Compound & Space group & System & Theory & Remark & Result \\
\hline
aminated m-HfO$_2$(001) (3.8 μ-NH$_2$ and 3.8 μ-OH per nm²) & - & reaction NH2* + BuSH → SBu* + NH3 (BuSH = butanethiol), 1.06 nm² surface unit cell, gas-phase pressure of 10 Pa & transition-state theory on rev-vdW-DF2//r2SCAN+rVV10 & this method missed its lab check on sticking probabilities; the slab has a lower form & log10(net TOF / s⁻¹) at 150 °C, without competing reactions 1.4; log10(net TOF / s⁻¹) at 250 °C, without competing reactions 1.0; log10(net TOF / s⁻¹) at 350 °C, without competing reactions 0.7; log10(net TOF / s⁻¹) at 450 °C, without competing reactions 0.5 \\
MFM capacitor of tetragonal (P4mm) BaTiO$_3$ (001) with its TiC(001) top and bottom electrodes shorted & - & 16 cation planes thick, ending in TiO2 below and BaO above, rock-salt TiC strained to fit the film, abrupt single-domain model, at the bottom electrode & RPBE on r2SCAN+rVV10 geometries & the same calculation in r2SCAN+rVV10 missed its lab check; the electrode is strained by up to 8.2%; a band edge may be pinned at the Fermi level; sensitive to the k-mesh; carriers spilled into the film in r2SCAN+rVV10, so barriers and fields reflect a pinned band edge, not the interface; includes any change in the interface's bonding & n-type Schottky barrier for P away from the electrode relative to P toward it 0.81 eV \\
GaEt3 adsorbed on amorphous SiO2 with 4.1 Si-CH3 per nm² & - & coverage 0.69 per nm², intact & HSE06-D3//r2SCAN+rVV10 & not checked against measurements; one small patch, and a learned potential made the glass & electronic adsorption energy ΔE$_{ads}$, exothermic negative -0.81 eV \\
amorphous HfSiO4 & - & one H2O molecule, at one cell's lowest site, centred 2.46 Å from the nearest atom of the undisturbed glass, closest contact H to O 1.72 Å & PBE0-D3(BJ) on r2SCAN+rVV10 geometries & not checked against measurements; a learned potential made the glass; for the intact gas, which may also react with the glass & incorporation energy E$_{inc}$ (free-gas reference, negative means bound) -1.67 eV \\
pseudomorphic Ta on clean Ti-terminated TiN(111) & - & - & r2SCAN+rVV10 & this method missed its lab check on wetting; the slab's magnetism may be an artefact & formation energy per atom of monolayer 1 relative to the unstrained bulk metal (negative = wetting) 0.33 eV; energy cost per atom of growing monolayer 2 from strain-free bulk metal 0.02 eV; energy cost per atom of growing monolayer 3 from strain-free bulk metal 0.11 eV; areal energy cost of depositing the first monolayer from the bulk metal (negative if favorable) 0.67 J/m2; average energy per atom to desorb the whole first monolayer as free atoms 7.98 eV \\
gas-phase reaction SrEt2 → SrHEt + C2H4 & - & - & CCSD(T)//PBE0-D3(BJ) & not checked against measurements; the saddle lies below the separated products & ΔH‡ (298 K), one step 78.6 kJ/mol \\
gas-phase dissociation AlBr3(thf)⁺ → AlBr3⁺ + THF & - & thf: tetrahydrofuran & ωB97M-V//ωB97X-D3(BJ) & not checked against measurements & D(0 K) 2.83 eV \\
reaction Ir(MeCp)* → Ir(cyclo[C(CH2)CHCHCHCH])* + H* on Ir(211) & - & - & harmonic transition-state theory on optB88-vdW//rev-vdW-DF2 & the same calculation in rev-vdW-DF2 missed its lab check on barriers & log10 k$_f$(200 °C) in s⁻¹ 6.1; log10 k$_f$(300 °C) in s⁻¹ 7.2; log10 k$_f$(400 °C) in s⁻¹ 7.9; common logarithm of the rate constant of the back reaction in s⁻¹ per site, at 300 °C and unit coverages 0.4 \\
clean Mo(110) & - & C atom (bonded to 2 H, C and Al, and to Mo of the surface; one of 3 alike) of intact adsorbed AlEt3, coverage = 0.89/nm2 & r2SCAN on r2SCAN+rVV10 geometries & at best metastable, as a reacted form is lower & ground-state q$_{Bader}$(C) -0.71 e; final-state partial charge on C from Bader analysis, including the charge of the core hole -1.34 e; gain in QTAIM electron population of the adsorbate due to the core hole (exaggerates the charge transfer) 0.70; initial-state ΔBE(C 1s) range across like atoms (max − min) 0.10 eV \\
conversion of adsorbed CH$_3$C(O)NCH and adsorbed oxygen into adsorbed CH$_3$C(O)NC and adsorbed OH on Rh(111) & - & - & harmonic transition-state theory on optB88-vdW//rev-vdW-DF2 & the same calculation in rev-vdW-DF2 missed its lab check on barriers & common logarithm of the rate constant of the forward reaction in s⁻¹ per site, at 200 °C and unit coverages -1.2; common logarithm of the rate constant of the forward reaction in s⁻¹ per site, at 300 °C and unit coverages 1.5; common logarithm of the rate constant of the forward reaction in s⁻¹ per site, at 400 °C and unit coverages 3.4; common logarithm of the rate constant of the back reaction in s⁻¹ per site, at 300 °C and unit coverages -0.3 \\
BHF2 adsorbed on W(110) & - & - & detailed balance with unit sticking on RPBE//rev-vdW-DF2 & the same calculation in rev-vdW-DF2 missed its lab check on binding energies & log10 of the rate constant for desorption in s⁻¹ at 200 °C 10.8; log10 of the rate constant for desorption in s⁻¹ at 300 °C 11.8; log10 of the rate constant for desorption in s⁻¹ at 400 °C 12.5 \\
SiCl$_2$(OSiH$_3$) → SiCl(OSiH$_3$) + Cl (gas phase) & - & - & B2GP-PLYP-D3(BJ)//ωB97X-D3(BJ) & not checked against measurements & D_0 2.77 eV \\
Ge_Zr at the 180° domain wall on (010) in polar orthorhombic ZrO$_2$ (space group Pca2_1) & - & tetragonal mode preserved across the wall, polar layers in registry, charge state 0, defect at (0, 0, 0) in the nonpolar parent cell, one defect per 54 Å² of wall & r2SCAN+rVV10 & not checked against measurements & energy difference between the two domains (absolute value) 0.000 eV \\
single-layer α-In$_2$Se$_3$ & - & ε$_{xx}$ = ε$_{yy}$ = -1%, geometry optimized from a polar structure, bottom metal CN = 4, top metal CN = 6 & r2SCAN+rVV10 & not checked against measurements; another form is lower than the polar one & valence-band maximum (VBM) aligned to the vacuum above the slab (at a fraction 0.26 of the Γ→M line) -6.644 eV; conduction band minimum at Γ relative to the top vacuum level -5.413 eV \\
Si(111), with one OH on each top Si atom & - & recoil ejection of Si(OH) from the surface, kick along the outward normal to the group Si(OH) as a whole, which has 3 Si-Si bonds to the surface and whose Si lies 2.15 Å below the highest atom, 1.15 nm² cell at 0 K & r²SCAN & - & mean length of its Si-Si bonds to the surface (before the kick) 2.35 Å; Si-O bond length within the group (before the kick) 1.67 Å; O-H bond length within the group (before the kick) 0.97 Å; net Bader charge on the group before the kick 0.02 e \\
W$_2$C & P-31m, #162 & hydrogen interstitial migration & PBEsol on rescaled r2SCAN geometries & not checked against measurements; reaching this path from the most stable site may cost more & 3D migration energy barrier E$_m$ without zero-point correction 1.01 eV; 3D diffusion barrier with r2SCAN zero-point correction 1.12 eV \\
HF-treated Al$_2$O$_3$(0001) (alpha phase, bare before treatment, 15.3 molecules adsorbed per nm²) & - & removal of one surface atom as AlF3(g), 1.37 nm² supercell & rev-vdW-DF2//r2SCAN+rVV10 & not checked against measurements; a rebuilt layer, which a real surface needn't reach; an upper bound & lowest removal energy found among the sites, with any ligands supplied by the surface 4.61 eV \\
CH$_2$NCH(ads) → CH$_2$NC(ads) + H(ads) on Ni-terminated δ-Ni$_2$Si(100) (axes b < a < c) & - & - & harmonic transition-state theory on RPBE//rev-vdW-DF2 & - & log10 k$_f$(200 °C) in s⁻¹ 1.8; log10 k$_f$(300 °C) in s⁻¹ 3.6; log10 k$_f$(400 °C) in s⁻¹ 4.9; common logarithm of the rate constant of the back reaction in s⁻¹ per site, at 300 °C and unit coverages 4.1 \\
HfO$_2$:Sc (Pca2₁, 12.5% cation-site substitution, 3.12% of O sites vacant for charge balance) & - & fully relaxed, one Hf$_{28}$Sc$_4$O$_{62}$ special quasirandom structure (SQS), single-domain, x_1 along the long axis and x_3 along P, with P referenced to fluorite & r2SCAN+rVV10 & not checked against measurements & C44 81 GPa; C55 78 GPa; C66 115 GPa \\
clean (100)-oriented TiN surface & - & O atom (bonded to C; one of 2 alike) of intact adsorbed CoCp(CO)2, coverage = 0.86/nm2 & PBEsol ΔSCF on r2SCAN+rVV10 geometries & its lab check passed, but had no case like this; partly dissociated, with a bond stretched by over 18% & O 1s binding energy (referenced to the Fermi level, calibrated to one measured line) 532.26 eV \\
HfO$_2$:Sc (Pca2₁, 12.5% cation-site substitution, 3.12% of O sites vacant for charge balance) & - & (111) film, +2% biaxial strain, one Hf$_{28}$Sc$_4$O$_{62}$ SQS & LDA & not checked against measurements & a-axis lattice constant 5.191 Å; b-axis lattice parameter 5.018 Å; cell parameter c 5.046 Å \\
adlayer of tmeda on Ni/Si-terminated NiSi(111) & - & 1.54 nm² cell, tmeda: tetramethylethylenediamine & optB88-vdW//rev-vdW-DF2 & not checked against measurements & average binding energy per adsorbate at 0.6 per nm², with negative meaning bound -1.85 eV; average binding energy per adsorbate at 1.3 per nm², with negative meaning bound -1.66 eV; average binding energy per adsorbate at 1.9 per nm², with negative meaning bound -1.46 eV; average binding energy per adsorbate at 2.6 per nm², with negative meaning bound -1.39 eV \\
hydrogenated a-SiCN containing 39 atom % H (Si$_{36}$N$_{22}$C$_{28}$H$_{54}$ supercell) & - & reaction Si-H + NH3 → Si-NH2 + H2 of one molecule with one Si-H bond, one typical 1.49 Å Si–H bond, bonded neighbours: 1 H and 3 C for the target Si, 1 Si for the outgoing H & r2SCAN on r2SCAN+rVV10 geometries & the same calculation in r2SCAN+rVV10 missed its lab check on reaction energies; the glass is a bond-switching model & reaction energy ΔE (from the isolated molecule and bare glass, byproduct released as gas, negative if favorable) -0.33 eV \\
the reaction SiH2N(CH3)2* → SiHN(CH3)2* + H* on Si-terminated tetragonal MoSi2(112) & - & - & optB88-vdW//rev-vdW-DF2 & not checked against measurements; the surface itself rearranges & Δ$_r$E for separately adsorbed species -0.02 eV \\